| formula | space group | method | volume [Å³/atom] |
|---|---|---|---|
| tetragonal AuInAg2 | P4mm, #99 | r²SCAN-L | 19 |